Simulation summary

Within r²SCAN, Ca2(O2)F2 (P-3m1) is found to have an average volume per atom of 14 Å^3/atom.